DFT results

hexagonal Ti₄CrAlN₂ [P-6m2] was studied in PBEsol+SOC, where its magnetic moment equals 0.30 Bohr magnetons per atom.
Within DFT-r2SCAN, tetragonal Nb₇Si [I4/mmm] is found to have a DOS within ~0.2 eV of EF of 1.060 states/eV per atom.
palmierite-type Ba₃Nb₂O₈ (under biaxial strain of +0.5% in the (0001) plane) was studied in HSE06+BSE, where its lowest direct exciton binding energy equals 1.220 eV, its photon energy of the first optically allowed exciton resonance equals 5.087 eV and its refractive index n at 589 nm with electron-hole interaction equals 1.989.
Within DFT-PBEsol, PtMg7 [Fm-3m] is found to have a DOS within ~0.2 eV of EF of 0.375 states/eV per atom.
Within PBEsol+DMFT, MnPt3 [P4/mmm] (+2.4% biaxial strain in the (001) plane) is found to have a long-time d-shell moment in the paramagnet (maximum over sites) of 3.643 μ_B and a max. d-shell μ_inst of 3.792 μ_B.
Within DFT-HSE06, Ir4AgCu [Amm2] (-1.2% uniaxial strain along [010]) is found to have a calculated electronic band gap of 0.00 eV.
rhombohedral Mn₂Co₄AlSn [R-3m] was studied in DFT-HSE06 (remark: doubtful), where its E_form equals -0.26 eV per atom.
orthorhombic ZrW₃ [Immm] was studied in DFT (LDA), where its DOS within ~0.2 eV of EF equals 0.657 states/eV per atom and its mean magnitude of the group velocity on the Fermi surface equals 5.307 10⁵ m/s.
Within PBEsol+DMFT, tetragonal Ti₅TaSb₂ [P-4m2] is found to have a calculated electronic band gap of 0.00 eV.
cubic LaYAl₂ [Fm-3m] was studied in DFT (LDA) (remark: doubtful: it includes the strain energy of another functional's geometry), where its total energy with respect to the P4/mmm structure equals 6.88 meV/atom.
Pb3H4Br2 [P-3m1] was studied in DFT-HSE06, where its theoretical density equals 6.385 g/cm^3, its average nearest-neighbour interatomic distance equals 2.588 angstrom, its a equals 4.137 angstrom, its c equals 13.78 angstrom and its mean H-site bond distance (CN = 4) equals 2.498 angstrom.
CuWS4 [P2/c] (at 4 GPa) was studied in WC, where its DOS within ~0.4 eV of EF equals 0.490 states/eV per atom.
Within PET-OMat-S (machine-learned potential), cubic VCu₃ [Fm-3m] is found to have an E_form of 0.15 eV per atom.
AlB5N6 [P3m1] (at 3 GPa) was studied in DFT-PBEsol, where its static dielectric constant κ equals 8.0.
Within PBEsol+SOC, hexagonal HoIr₃Cu₂ [P6/mmm] (cell parameters taken from HoCo₃Cu₂) is found to have a magnetic moment of 0.61 Bohr magnetons per atom.
Within r2SCAN+rVV10, monoclinic C₆H₄BrNO₃ [P2₁/c] (under 2 GPa) is found to have a me* of 1.53 m₀.